Calculated properties

r2SCAN run on a-InGaZnO (In:Ga:Zn = 2:1:1), O atom (bonded to 3 In and 1 Zn; 3.69 Å from the defect) at an O vacancy holding one H (charge +1; as H on metal; the missing O was bonded to 1 In and 2 Ga; nearest metals In at 1.9 Å, Ga at 2.4 Å, Ga at 2.7 Å, Zn at 3.2 Å and Zn at 3.3 Å) (remark: such values missed their lab check; a learned potential made the glass; the sign means little, as η is near 1) finished: nuclear quadrupole coupling constant C_Q of ¹⁷O = -2.72 MHz, electric-field-gradient (EFG) asymmetry η = 1
LAK on r2SCAN geometries run on a-InGaZnO (In:Ga:Zn = 1:3:6), O atom (bonded to 2 In and 1 Zn; to 1 In, 1 Ga and 1 Zn without the defect; 2.67 Å from the defect) at an O vacancy holding two H (charge 0; as two H on metals; the missing O was bonded to 1 Ga and 3 Zn; nearest metals Zn at 2.0 Å, Zn at 2.1 Å, Ga at 2.6 Å, Zn at 2.8 Å and Zn at 3.3 Å) (remark: such values missed their lab check; a learned potential made the glass) finished: nuclear quadrupole coupling constant C_Q of ¹⁷O = 3.74 MHz
r2SCAN run on amorphous Ga2O3 (a-Ga2O3), O atom (bonded to 3 Ga; 3.08 Å from the defect) at an O vacancy holding one H (charge -1; as H on metal; the missing O was bonded to 3 Ga; nearest metals Ga at 1.6 Å, Ga at 1.6 Å, Ga at 2.1 Å, Ga at 3.3 Å and Ga at 3.4 Å) (remark: such values missed their lab check; a learned potential made the glass; metals trap two of the electrons, and in HSE06 such forms are almost never as stable as charge +1; the sign means little, as η is near 1) finished: nuclear quadrupole coupling constant C_Q of ¹⁷O = -3.36 MHz, electric-field-gradient (EFG) asymmetry η = 0.90
LAK on r2SCAN geometries run on amorphous In-Ga-Zn oxide (In:Ga:Zn = 3:1:2), O atom (bonded to 3 In and 1 Zn; 2.88 Å from the defect) at an O vacancy holding two H (charge 0; as two H on metals; the missing O was bonded to 4 In; nearest metals In at 1.9 Å, In at 2.2 Å, In at 2.4 Å, In at 2.4 Å and Ga at 3.4 Å) (remark: such values missed their lab check; a learned potential made the glass) finished: nuclear quadrupole coupling constant C_Q of ¹⁷O = -1.56 MHz
HSE06 on r2SCAN geometries run on low-density a-InGaZnO4 (ρ = 5.24 g/cm³), O atom (bonded to 3 In; 3.19 Å from the defect) at an O vacancy holding one H (charge +1; as H on metal; the missing O was bonded to 1 In, 1 Ga and 1 Zn; nearest metals Zn at 1.9 Å, In at 2.2 Å, Zn at 2.7 Å, Ga at 2.9 Å and In at 3.2 Å) (remark: such values missed their lab check; a learned potential made the glass) finished: nuclear quadrupole coupling constant C_Q of ¹⁷O = -5.18 MHz
HSE06 on r2SCAN geometries run on a-InGaZnO (In:Ga:Zn = 1:2:1), O atom (bonded to 1 In and 2 Ga; 3.71 Å from the defect) at an O vacancy holding one H (charge -1; as H on metal; the missing O was bonded to 1 In and 2 Ga; nearest metals Ga at 1.9 Å, In at 2.5 Å, Ga at 2.7 Å, In at 3.0 Å and In at 3.6 Å) (remark: such values missed their lab check; a learned potential made the glass; metals trap two of the electrons, and in HSE06 such forms are almost never as stable as charge +1; includes a lasting rearrangement of the glass) finished: nuclear quadrupole coupling constant C_Q of ¹⁷O = 5.27 MHz
r2SCAN run on a-InGaZnO (In:Ga:Zn = 3:1:1), O atom (bonded to 1 In, 1 Ga and 1 Zn; 3.85 Å from the defect) at interstitial H (charge +1; as a hydroxyl; nearest metals Ga at 2.4 Å, Zn at 2.7 Å, Zn at 2.8 Å, Zn at 2.9 Å and Ga at 3.0 Å) (remark: such values missed their lab check; a learned potential made the glass) finished: nuclear quadrupole coupling constant C_Q of ¹⁷O = 3.63 MHz, electric-field-gradient (EFG) asymmetry η = 0.61
r2SCAN run on amorphous In-Ga oxide (In:Ga = 1:2), O atom (bonded to 2 In and 2 Ga; to 2 In and 1 Ga without the defect; 3.79 Å from the defect) at interstitial H (charge -1; as a hydroxyl; nearest metals Ga at 2.3 Å, Ga at 2.5 Å, In at 2.7 Å, Ga at 2.9 Å and In at 3.1 Å) (remark: such values missed their lab check; a learned potential made the glass; metals trap two of the electrons, and in HSE06 such forms are almost never as stable as charge +1) finished: nuclear quadrupole coupling constant C_Q of ¹⁷O = 1.72 MHz, electric-field-gradient (EFG) asymmetry η = 0.56
HSE06 on r2SCAN geometries run on amorphous In2O3, O atom (bonded to 3 In at 2.06 to 2.13 Å), defect-free, quenched sample 4 (remark: such values missed their lab check; a learned potential made the glass) finished: nuclear quadrupole coupling constant C_Q of ¹⁷O = 5.63 MHz
HSE06 on r2SCAN geometries run on a-InGaZnO (In:Ga:Zn = 4:1:1), O atom (bonded to 1 In, 1 Ga and 1 Zn at 1.83 to 2.12 Å), defect-free, quenched sample 1 (remark: such values missed their lab check; a learned potential made the glass) finished: nuclear quadrupole coupling constant C_Q of ¹⁷O = 4.83 MHz
HSE06 on r2SCAN geometries run on amorphous Ga-Zn oxide (Ga:Zn = 1:5), O atom (bonded to 1 Ga and 2 Zn at 1.83 to 1.94 Å), defect-free, quenched sample 2 (remark: such values missed their lab check; a learned potential made the glass) finished: nuclear quadrupole coupling constant C_Q of ¹⁷O = 5.03 MHz
r2SCAN run on a-InGaZnO (In:Ga:Zn = 4:2:3), O atom (bonded to 2 In and 2 Zn; 3.14 Å from the defect) at an O vacancy holding two H (charge 0; as two H on metals; the missing O was bonded to 3 In; nearest metals In at 1.9 Å, In at 2.2 Å, In at 2.3 Å, Zn at 2.9 Å and Zn at 3.2 Å) (remark: such values missed their lab check; a learned potential made the glass) finished: nuclear quadrupole coupling constant C_Q of ¹⁷O = 1.95 MHz, electric-field-gradient (EFG) asymmetry η = 0.60
r2SCAN with semicore states run on amorphous In-Ga-Zn oxide (In:Ga:Zn = 1:3:2), O atom (bonded to 1 In, 1 Ga and 1 Zn at 1.81 to 2.09 Å), defect-free, quenched sample 4 (remark: such values missed their lab check; a learned potential made the glass) finished: nuclear quadrupole coupling constant C_Q of ¹⁷O = 5.00 MHz
r2SCAN run on a-InGaZnO (In:Ga:Zn = 2:1:2), O atom (bonded to 1 In and 3 Ga; 3.34 Å from the defect) at interstitial H (charge +1; as a hydroxyl; nearest metals Ga at 2.3 Å, Zn at 2.4 Å, Ga at 2.5 Å, Ga at 2.9 Å and In at 3.3 Å) (remark: such values missed their lab check; a learned potential made the glass; includes a lasting rearrangement of the glass) finished: nuclear quadrupole coupling constant C_Q of ¹⁷O = -2.29 MHz, electric-field-gradient (EFG) asymmetry η = 0.38
LAK on r2SCAN geometries run on amorphous indium zinc oxide with an atomic In:Zn ratio of 2:1, O atom (bonded to 3 In; to 4 In without the defect; 3.70 Å from the defect) at an O vacancy (charge +2; the missing O was bonded to 4 In; nearest metals In at 2.0 Å, In at 2.1 Å, In at 2.3 Å, In at 2.6 Å and In at 3.4 Å) (remark: such values missed their lab check; a learned potential made the glass) finished: nuclear quadrupole coupling constant C_Q of ¹⁷O = 2.73 MHz
r2SCAN with semicore states run on a-InGaZnO (In:Ga:Zn = 1:1:4), O atom (bonded to 1 In and 3 Zn at 1.94 to 2.22 Å), defect-free, quenched sample 1 (remark: such values missed their lab check; a learned potential made the glass) finished: nuclear quadrupole coupling constant C_Q of ¹⁷O = 1.90 MHz
HSE06 on r2SCAN geometries run on amorphous indium zinc oxide with an atomic In:Zn ratio of 1:2, O atom (bonded to 1 In and 3 Zn; 3.74 Å from the defect) at an O vacancy holding one H (charge +1; as H on metal; the missing O was bonded to 1 In and 2 Zn; nearest metals Zn at 1.9 Å, In at 2.0 Å, Zn at 2.0 Å, In at 3.2 Å and Zn at 3.3 Å) (remark: such values missed their lab check; a learned potential made the glass) finished: nuclear quadrupole coupling constant C_Q of ¹⁷O = -1.60 MHz
LAK on r2SCAN geometries run on a-InGaZnO (In:Ga:Zn = 2:1:3), O atom (bonded to 2 In and 1 Ga at 1.93 to 2.19 Å), defect-free, quenched sample 2 (remark: such values missed their lab check; a learned potential made the glass) finished: nuclear quadrupole coupling constant C_Q of ¹⁷O = 3.01 MHz
r2SCAN with semicore states run on a-InGaZnO (In:Ga:Zn = 10:1:1), O atom (bonded to 3 In and 1 Zn at 2.08 to 2.21 Å), defect-free, quenched sample 2 (remark: such values missed their lab check; a learned potential made the glass) finished: nuclear quadrupole coupling constant C_Q of ¹⁷O = 2.77 MHz
LAK on r2SCAN geometries run on a-InGaZnO (In:Ga:Zn = 2:3:1), O atom (bonded to 2 In, 1 Ga and 1 Zn at 1.98 to 2.27 Å), defect-free, quenched sample 2 (remark: such values missed their lab check; a learned potential made the glass) finished: nuclear quadrupole coupling constant C_Q of ¹⁷O = 1.99 MHz
LAK on r2SCAN geometries run on amorphous indium zinc oxide with an atomic In:Zn ratio of 1:3, O atom (bonded to 1 In and 3 Zn; 3.47 Å from the defect) at an O vacancy (charge 0; the missing O was bonded to 1 In and 3 Zn; nearest metals Zn at 1.7 Å, Zn at 1.8 Å, In at 2.0 Å, Zn at 2.4 Å and In at 3.3 Å) (remark: such values missed their lab check; a learned potential made the glass) finished: nuclear quadrupole coupling constant C_Q of ¹⁷O = -1.41 MHz
r2SCAN run on amorphous In-Ga-Zn oxide (In:Ga:Zn = 2:2:1), O atom (bonded to 1 In, 1 Ga and 1 Zn at 1.79 to 2.05 Å), defect-free, quenched sample 2 (remark: such values missed their lab check; a learned potential made the glass) finished: nuclear quadrupole coupling constant C_Q of ¹⁷O = 5.47 MHz, electric-field-gradient (EFG) asymmetry η = 0.18